r²SCAN+rVV10 gives the reaction O-SiI3* + NH3 → O-SiI2(NH2)* + HI (co-reactant's ligand exchange; following O-H* + SiI4 → O-SiI3* + HI; the grafted Si is bonded to one O of the surface) on α-cristobalite SiO2(101) with 4.9 single silanols per nm² (1.63 nm² cell) (remark: this method missed its lab check on barriers) an activation energy from the adsorbed state of 0.66 eV, a TS energy relative to isolated reactants of -0.08 eV, a reverse activation barrier from an intermediate of 0.70 eV and an overall E_a (max. rise from any state to a later state, incl. desorption) of 0.69 eV.
RPBE//r²SCAN+rVV10 predicts that the etch step (*Ge)2GeBr2 + HBr(g) → (*Ge)GeBr3 + *GeH (HBr breaking the Ge-Ge back bond; once the site has reacted with 1 HBr) on hydrogen-terminated germanium (111) with one Ge-H bond per top-layer atom (periodic slab with a lateral area of 1.25 nm²) (remark: r2SCAN+rVV10 missed its lab check on barriers) has an activation energy from the adsorbed state of 1.85 eV, a TS energy relative to isolated reactants of 1.87 eV and an energy barrier for the reverse reaction of 1.67 eV.